Computed values

## α-titanium in P63/mmc
PBE results
Debye temperature (elastic): 406.2 K
expt.: Debye temperature = 420 K (α, calorimetric)

## MgGeAs2 in Pna21
mBJ results
hole effective mass (harmonic mean over directions): 0.318 m0

## Sn2SSe3 in P3m1, (0001) biaxial strain, ε = +2%
LDA results
total energy per atom referenced to zero strain: 5.425 meV atom⁻¹
average in-plane stress (tensile positive): 1.698 GPa

## AlGa4ScN6 in P3m1
PET-MAD-S 1.6 (machine-learned potential) results
V/N: 11.7 A^3/atom